First-principles data

According to HSE06 on r²SCAN geometries, an O atom (bonded to 3 Ga; 2.68 Å from the defect) (the lower in coupling of 2 such) at an O vacancy holding two H (charge 0; as two H on metals; the missing O was bonded to 3 Ga; nearest metals Ga at 1.9 Å, Ga at 2.0 Å, Ga at 2.1 Å, Ga at 3.7 Å and Ga at 3.9 Å) in a-InGaO (In:Ga = 1:5) (remark: such values missed their lab check; a learned potential made the glass) has a ¹⁷O quadrupole coupling C_Q (eQV_zz/h) of 3.79 MHz.
According to LAK on r²SCAN geometries, an O atom (bonded to 2 In and 2 Zn; 3.16 Å from the defect) at an O vacancy with one H 2.4 Å away (charge -1; as H on metal; the missing O was bonded to 2 In and 2 Zn; the metals nearest to the vacant site are In at 1.8 Å, Zn at 2.2 Å, In at 2.4 Å, Zn at 2.4 Å and Zn at 3.5 Å) in a-InZnO (In:Zn = 1:2) (remark: such values missed their lab check; a learned potential made the glass; it may ionize in a larger cell; metals trap two of the electrons, and in HSE06 such forms are almost never as stable as charge +1) has a ¹⁷O quadrupole coupling C_Q (eQV_zz/h) of 1.01 MHz.
According to HSE06 on r²SCAN geometries, an O atom (bonded to 2 Ga and 1 Zn; 2.85 Å from the defect) at interstitial H (charge +1; as a hydroxyl; nearest metals Ga at 2.5 Å, In at 2.6 Å, In at 2.7 Å, Ga at 2.9 Å and Zn at 3.0 Å) in amorphous phase of In-Ga-Zn-O with 1:1:2 cation stoichiometry (remark: such values missed their lab check; a learned potential made the glass) has a ¹⁷O quadrupole coupling C_Q (eQV_zz/h) of 4.18 MHz.
According to HSE06 on r²SCAN geometries, an O atom (bonded to 1 In and 2 Zn; 2.63 Å from the defect) at interstitial H (charge -1; as a hydroxyl; nearest metals Zn at 2.6 Å, Zn at 2.6 Å, In at 2.7 Å, In at 2.7 Å and Zn at 3.0 Å) in a-InZnO (In:Zn = 1:1) (remark: such values missed their lab check; a learned potential made the glass; it may ionize in a larger cell; metals trap two of the electrons, and in HSE06 such forms are almost never as stable as charge +1; includes a lasting rearrangement of the glass) has a ¹⁷O quadrupole coupling C_Q (eQV_zz/h) of 4.83 MHz.
According to HSE06 on r²SCAN geometries, an O atom (bonded to 3 Ga at 1.80 to 1.96 Å) in amorphous Ga2O3 (defect-free, melt-quenched sample 5) (remark: such values missed their lab check; a learned potential made the glass) has a ¹⁷O quadrupole coupling C_Q (eQV_zz/h) of 5.70 MHz.
According to HSE06 on r²SCAN geometries, an O atom (bonded to 1 In and 3 Ga; 2.89 Å from the defect) at an O vacancy (charge 0; the missing O was bonded to 3 Ga; nearest metals Ga at 1.5 Å, Ga at 1.5 Å, Ga at 2.4 Å, Ga at 3.0 Å and Ga at 3.0 Å) in amorphous In-Ga oxide (In:Ga = 1:2) (remark: such values missed their lab check; a learned potential made the glass) has a ¹⁷O quadrupole coupling C_Q (eQV_zz/h) of 3.82 MHz.
According to HSE06 on r²SCAN geometries, an O atom (bonded to 4 In; 2.72 Å from the defect) at interstitial H (charge -1; as H on metal; nearest metals Zn at 1.7 Å, In at 1.8 Å, In at 2.8 Å, In at 2.8 Å and Ga at 3.4 Å) in amorphous phase of In-Ga-Zn-O with 3:1:2 cation stoichiometry (remark: such values missed their lab check; a learned potential made the glass; usually not the lowest form at this charge) has a ¹⁷O quadrupole coupling C_Q (eQV_zz/h) of 3.90 MHz.
At the HSE06 on r²SCAN geometries level, an O atom (bonded to 2 In and 2 Zn; 2.84 Å from the defect) at an O vacancy (charge +2; the missing O was bonded to 4 In and 1 Zn; nearest metals In at 2.3 Å, In at 2.3 Å, Zn at 2.4 Å, In at 2.4 Å and In at 2.5 Å) in a-InZnO (In:Zn = 2:1) (remark: such values missed their lab check; a learned potential made the glass) shows a ¹⁷O quadrupole coupling C_Q (eQV_zz/h) of 2.01 MHz.
At the DFT-r2SCAN level, an O atom (bonded to 3 In; 3.26 Å from the defect) at an O vacancy (charge +2; the missing O was bonded to 4 In; nearest metals In at 2.3 Å, In at 2.5 Å, In at 2.5 Å, In at 3.1 Å and In at 3.6 Å) in amorphous phase of In-Ga-Zn-O with 10:1:1 cation stoichiometry (remark: such values missed their lab check; a learned potential made the glass) shows a ¹⁷O quadrupole coupling C_Q (eQV_zz/h) of 5.27 MHz and an EFG asymmetry parameter η of 0.45.
At the DFT-r2SCAN level, an O atom (bonded to 2 In, 1 Ga and 1 Zn; to 1 In, 1 Ga and 1 Zn without the defect; 2.43 Å from the defect) at interstitial H (charge -1; as H on metal; nearest metals In at 1.9 Å, In at 1.9 Å, Zn at 2.3 Å, In at 2.7 Å and Ga at 3.3 Å) in amorphous phase of In-Ga-Zn-O with 3:2:1 cation stoichiometry (remark: such values missed their lab check; a learned potential made the glass; usually not the lowest form at this charge) shows a ¹⁷O quadrupole coupling C_Q (eQV_zz/h) of -2.42 MHz and an EFG asymmetry parameter η of 0.86.
At the HSE06 on r²SCAN geometries level, an O atom (bonded to 1 In and 2 Ga at 1.81 to 2.12 Å) in amorphous phase of In-Ga-Zn-O with 2:3:1 cation stoichiometry (defect-free, melt-quenched sample 4) (remark: such values missed their lab check; a learned potential made the glass) shows a ¹⁷O quadrupole coupling C_Q (eQV_zz/h) of 4.86 MHz.
At the DFT-r2SCAN level, an O atom (bonded to 2 Ga and 1 Zn; 2.68 Å from the defect) at an O vacancy (charge 0; the missing O was bonded to 2 In and 1 Zn; nearest metals In at 1.7 Å, In at 1.9 Å, Zn at 2.0 Å, Zn at 2.9 Å and Ga at 3.6 Å) in amorphous phase of In-Ga-Zn-O with 2:1:2 cation stoichiometry (remark: such values missed their lab check; a learned potential made the glass) shows a ¹⁷O quadrupole coupling C_Q (eQV_zz/h) of 6.14 MHz and an EFG asymmetry parameter η of 0.53.
According to HSE06 on r²SCAN geometries, an O atom (bonded to 3 Ga; 3.70 Å from the defect) at an O vacancy holding two H (charge +2; as one H on metal and a hydroxyl; the missing O was bonded to 2 Ga and 1 Zn; nearest metals Ga at 1.9 Å, Ga at 2.2 Å, Zn at 2.6 Å, Ga at 3.0 Å and Ga at 3.6 Å) in amorphous In-Ga-Zn oxide (In:Ga:Zn = 1:4:1) (remark: such values missed their lab check; a learned potential made the glass) has a ¹⁷O quadrupole coupling C_Q (eQV_zz/h) of 5.57 MHz.
According to LAK on r²SCAN geometries, an O atom (bonded to 4 In; 3.88 Å from the defect) at interstitial H (charge -1; as a hydroxyl; nearest metals Zn at 2.5 Å, Zn at 2.6 Å, In at 2.7 Å, In at 2.7 Å and In at 2.8 Å) in a-InZnO (In:Zn = 5:1) (remark: such values missed their lab check; a learned potential made the glass; it may ionize in a larger cell; metals trap two of the electrons, and in HSE06 such forms are almost never as stable as charge +1) has a ¹⁷O quadrupole coupling C_Q (eQV_zz/h) of -1.40 MHz.
According to DFT-r2SCAN, an O atom (bonded to 1 In and 2 Ga at 1.82 to 2.08 Å) in amorphous In-Ga oxide (In:Ga = 2:1) (defect-free, quenched sample 7) (remark: such values missed their lab check; a learned potential made the glass) has a ¹⁷O quadrupole coupling C_Q (eQV_zz/h) of 6.00 MHz and an EFG asymmetry parameter η of 0.38.
According to HSE06 on r²SCAN geometries, an O atom (bonded to 2 In and 2 Zn at 2.01 to 2.16 Å) in a-InZnO (In:Zn = 1:3) (defect-free, melt-quenched sample 7) (remark: such values missed their lab check; a learned potential made the glass) has a ¹⁷O quadrupole coupling C_Q (eQV_zz/h) of -3.67 MHz.
At the DFT-r2SCAN level, an O atom (bonded to 2 Ga and 1 Zn; 3.61 Å from the defect) at interstitial H (charge -1; as a hydroxyl; nearest metals Ga at 2.4 Å, Zn at 2.5 Å, Zn at 2.5 Å, Ga at 2.8 Å and Ga at 3.0 Å) in a-GaZnO (Ga:Zn = 1:1) (remark: such values missed their lab check; a learned potential made the glass; metals trap two of the electrons) shows a ¹⁷O quadrupole coupling C_Q (eQV_zz/h) of 4.30 MHz and an EFG asymmetry parameter η of 0.63.
At the DFT-r2SCAN level, an O atom (bonded to 1 In and 3 Zn; 3.59 Å from the defect) at two interstitial H from a split H2 (charge 0; as one H on metal and a hydroxyl; the metals nearest to either H are Zn at 1.7 Å, Zn at 1.7 Å, Zn at 2.3 Å, Zn at 2.4 Å and Zn at 2.6 Å) in amorphous In-Zn oxide (In:Zn = 1:5) (remark: such values missed their lab check; a learned potential made the glass) shows a ¹⁷O quadrupole coupling C_Q (eQV_zz/h) of 2.03 MHz and an EFG asymmetry parameter η of 0.66.
According to HSE06 on r²SCAN geometries, an O atom (bonded to 1 In and 2 Ga at 1.84 to 2.14 Å) in a-InGaO (In:Ga = 1:1) (defect-free, melt-quenched sample 8) (remark: such values missed their lab check; a learned potential made the glass) has a ¹⁷O quadrupole coupling C_Q (eQV_zz/h) of 5.36 MHz.
At the DFT-r2SCAN level, an O atom (bonded to 3 In and 1 Ga; to 4 In without the defect; 3.63 Å from the defect) at interstitial H (charge -1; as a hydroxyl; nearest metals Ga at 2.4 Å, In at 2.4 Å, In at 2.5 Å, In at 2.7 Å and In at 3.5 Å) in a-InGaO (In:Ga = 3:1) (remark: such values missed their lab check; a learned potential made the glass; metals trap two of the electrons, and in HSE06 such forms are almost never as stable as charge +1; includes a lasting rearrangement of the glass) shows a ¹⁷O quadrupole coupling C_Q (eQV_zz/h) of 1.29 MHz and an EFG asymmetry parameter η of 0.33.
At the DFT-r2SCAN level, an O atom (bonded to 1 Ga and 3 Zn at 1.84 to 2.34 Å) in a-GaZnO (Ga:Zn = 1:2) (defect-free, melt-quenched sample 4) (remark: such values missed their lab check; a learned potential made the glass) shows a ¹⁷O quadrupole coupling C_Q (eQV_zz/h) of -2.72 MHz and an EFG asymmetry parameter η of 0.68.
At the DFT-r2SCAN level, an O atom (bonded to 1 Ga and 3 Zn; to 1 In, 1 Ga and 2 Zn without the defect; 3.44 Å from the defect) at interstitial H (charge -1; as a hydroxyl; nearest metals Zn at 2.6 Å, Zn at 2.6 Å, Zn at 2.6 Å, Ga at 2.7 Å and Zn at 2.7 Å) in amorphous phase of In-Ga-Zn-O with 1:3:6 cation stoichiometry (remark: such values missed their lab check; a learned potential made the glass; metals trap two of the electrons, and in HSE06 such forms are almost never as stable as charge +1; includes a lasting rearrangement of the glass) shows a ¹⁷O quadrupole coupling C_Q (eQV_zz/h) of -2.05 MHz and an EFG asymmetry parameter η of 0.81.
At the DFT-r2SCAN level, an O atom (bonded to 1 Ga and 3 Zn; 2.88 Å from the defect) at interstitial H (charge +1; as a hydroxyl; nearest metals Zn at 2.6 Å, In at 2.6 Å, Ga at 2.6 Å, In at 2.7 Å and Zn at 2.8 Å) in amorphous InGaZnO4 (remark: such values missed their lab check; a learned potential made the glass; includes a lasting rearrangement of the glass) shows a ¹⁷O quadrupole coupling C_Q (eQV_zz/h) of -2.51 MHz and an EFG asymmetry parameter η of 0.39.
At the HSE06 on r²SCAN geometries level, an O atom (bonded to 2 Ga and 1 Zn; 3.05 Å from the defect) at an O vacancy (charge +2; the missing O was bonded to 2 Ga and 1 Zn; nearest metals Ga at 2.3 Å, Ga at 2.5 Å, Ga at 2.6 Å, Zn at 3.1 Å and Ga at 3.4 Å) in a-GaZnO (Ga:Zn = 2:1) (remark: such values missed their lab check; a learned potential made the glass) shows a ¹⁷O quadrupole coupling C_Q (eQV_zz/h) of 6.52 MHz.
According to DFT-r2SCAN, an O atom (bonded to 4 Zn; 3.42 Å from the defect) at interstitial H (charge -1; as a hydroxyl; nearest metals Zn at 2.5 Å, Zn at 2.5 Å, Zn at 2.5 Å, Zn at 2.8 Å and Ga at 3.2 Å) in amorphous In-Ga-Zn oxide (In:Ga:Zn = 1:1:4) (remark: such values missed their lab check; a learned potential made the glass; it may ionize in a larger cell; metals trap two of the electrons, and in HSE06 such forms are almost never as stable as charge +1; the sign means little, as η is near 1) has a ¹⁷O quadrupole coupling C_Q (eQV_zz/h) of 2.42 MHz and an EFG asymmetry parameter η of 0.91.
According to HSE06 on r²SCAN geometries, an O atom (bonded to 3 Ga; 2.92 Å from the defect) at interstitial H (charge -1; as H on metal; nearest metals Ga at 1.5 Å, Zn at 2.1 Å, Ga at 2.5 Å, Ga at 2.8 Å and Ga at 2.9 Å) in a-GaZnO (Ga:Zn = 5:1) (remark: such values missed their lab check; a learned potential made the glass; usually not the lowest form at this charge) has a ¹⁷O quadrupole coupling C_Q (eQV_zz/h) of 5.32 MHz.
According to DFT-r2SCAN, an O atom (bonded to 1 In and 2 Ga; 3.04 Å from the defect) at an O vacancy holding two H (charge +2; as one H on metal and a hydroxyl; the missing O was bonded to 2 Ga and 1 Zn; nearest metals Ga at 1.6 Å, Zn at 2.7 Å, Ga at 2.8 Å, Ga at 2.8 Å and Ga at 3.1 Å) in amorphous In-Ga-Zn oxide (In:Ga:Zn = 1:2:1) (remark: such values missed their lab check; a learned potential made the glass) has a ¹⁷O quadrupole coupling C_Q (eQV_zz/h) of -3.11 MHz and an EFG asymmetry parameter η of 0.80.
According to DFT-r2SCAN, an O atom (bonded to 1 In and 2 Ga; 3.78 Å from the defect) at interstitial H (charge -1; as a hydroxyl; nearest metals Zn at 2.3 Å, Zn at 2.4 Å, Ga at 2.6 Å, In at 2.6 Å and In at 3.0 Å) in amorphous phase of In-Ga-Zn-O with 1:3:2 cation stoichiometry (remark: such values missed their lab check; a learned potential made the glass; metals trap two of the electrons, and in HSE06 such forms are almost never as stable as charge +1) has a ¹⁷O quadrupole coupling C_Q (eQV_zz/h) of 5.05 MHz and an EFG asymmetry parameter η of 0.62.
According to LAK on r²SCAN geometries, an O atom (bonded to 1 In, 1 Ga and 2 Zn; 2.80 Å from the defect) at an O vacancy holding one H (charge -1; as H on metal; the missing O was bonded to 2 In and 1 Ga; nearest metals In at 2.0 Å, In at 2.1 Å, Ga at 2.1 Å, Zn at 2.7 Å and Zn at 3.2 Å) in amorphous In-Ga-Zn oxide (In:Ga:Zn = 2:1:1) (remark: such values missed their lab check; a learned potential made the glass; it may ionize in a larger cell; metals trap two of the electrons, and in HSE06 such forms are almost never as stable as charge +1) has a ¹⁷O quadrupole coupling C_Q (eQV_zz/h) of 1.57 MHz.
According to HSE06 on r²SCAN geometries, an O atom (bonded to 1 In and 2 Zn; 3.09 Å from the defect) at interstitial H (charge -1; as H on metal; nearest metals In at 1.8 Å, Ga at 1.9 Å, Zn at 2.5 Å, Zn at 3.2 Å and In at 3.3 Å) in amorphous phase of In-Ga-Zn-O with 2:1:3 cation stoichiometry (remark: such values missed their lab check; a learned potential made the glass; usually not the lowest form at this charge; includes a lasting rearrangement of the glass) has a ¹⁷O quadrupole coupling C_Q (eQV_zz/h) of 5.54 MHz.
At the HSE06 on r²SCAN geometries level, an O atom (bonded to 1 Ga and 3 Zn; 3.68 Å from the defect) at an O vacancy (charge 0; the missing O was bonded to 2 In and 2 Zn; nearest metals In at 1.8 Å, In at 1.9 Å, Zn at 2.0 Å, Zn at 2.6 Å and Ga at 3.7 Å) in amorphous phase of In-Ga-Zn-O with 5:1:6 cation stoichiometry (remark: such values missed their lab check; a learned potential made the glass) shows a ¹⁷O quadrupole coupling C_Q (eQV_zz/h) of -1.89 MHz.
According to HSE06 on r²SCAN geometries, an O atom (bonded to 3 In at 2.05 to 2.09 Å) in amorphous In2O3 (defect-free, melt-quenched sample 6) (remark: such values missed their lab check; a learned potential made the glass) has a ¹⁷O quadrupole coupling C_Q (eQV_zz/h) of 4.87 MHz.